r²SCAN predicts that Ta2FeSi2 [C2/m] has an elastic constant (C46) of -0.7 GPa. r2SCAN+U gives Dy2Cu(SO4)2(TeO3)2 [P-1] a field gradient Vzz (S) of -1.79 ×10²¹ V/m², a field gradient's asymmetry (S) of 0.92, a quadrupole coupling size (S) of 3.00 MHz and a highest NQR line (S) of 1.70 MHz. r2SCAN+rVV10 gives Sn2TeAt2 [R-3m] a formation energy of -0.33 eV/atom. r2SCAN+U gives Li4Ni3Ti3Sn2O16 [P1] an other spins edge below the valence band top of 0.79 eV and an other spins edge above the conduction band bottom of 1.66 eV. r²SCAN gives NiRh4CuAl2 [P4/mmm] a mean Bader basin volume (Ni) of 10.2 Å³, a mean Bader basin volume (Rh) of 18.0 Å³, a mean Bader basin volume (Cu) of 10.4 Å³ and a mean Bader basin volume (Al) of 5.3 Å³. r²SCAN predicts that K3TcO2(CN)4 [P-1] has a gap slope with pressure of -17.1 meV/GPa, a calculated gap slope with log volume of 0.33 eV, a calculated least direct gap slope with log volume of 0.33 eV and a hydrostatic bulk modulus of 19.3 GPa. r²SCAN predicts that Y4AlGe3 [Pmm2] has a plasma frequency of 3.35 eV, a rms Fermi velocity of 4.31 ×10⁵ m/s, a resistivity times mean free path of 19.5 ×10⁻¹⁶ Ω m², a lowest plasma frequency of 1.72 eV, a highest plasma frequency of 4.97 eV and a resistivity times mean free path along best axis of 8.80 ×10⁻¹⁶ Ω m². r²SCAN gives NaBaNdGe3O9 [P212121] a mean Bader charge (Na) of 0.89 e, a mean Bader charge (Ba) of 1.68 e, a mean Bader charge (Nd) of 2.29 e, a mean Bader charge (Ge) of 2.43 e and a mean Bader charge (O) of -1.35 e. r²SCAN predicts that SmEuCuS3 [Pnma] has an electrons per atom (filled shells, Sm 5d) of 1.9, an electrons per atom (filled shells, Eu 5d) of 1.4, an electrons per atom (filled shells, Eu 4f) of 6.9, a band centre from the valence band top (filled shells, Eu 4f) of -0.07 eV, an electrons per atom (filled shells, Cu 3d) of 9.7 and a band centre from the valence band top (filled shells, Cu 3d) of -3.15 eV. r2SCAN+rVV10 predicts that Ho6CoTe2 [P-62m] has a plasma frequency of 2.13 eV, a rms Fermi velocity of 2.25 ×10⁵ m/s, a resistivity times mean free path of 28.1 ×10⁻¹⁶ Ω m², a lowest plasma frequency of 1.52 eV, a highest plasma frequency of 3.00 eV and a resistivity times mean free path along best axis of 16.6 ×10⁻¹⁶ Ω m². r²SCAN predicts that VNiAl [Cmcm] has a quadrupole coupling size (Ni) of 8.13 MHz, a highest NQR line (Ni) of 4.25 MHz, a field gradient Vzz (Al) of 0.82 ×10²¹ V/m², a field gradient's asymmetry (Al) of 0.99, a quadrupole coupling size (Al) of 2.90 MHz and a highest NQR line (Al) of 0.768 MHz. r2SCAN+rVV10 predicts that Sr3O2Cl2 [C2/m] has a nearest neighbours (Sr–O) of 2.36 Å and a nearest neighbours (Sr–Cl) of 2.98 Å.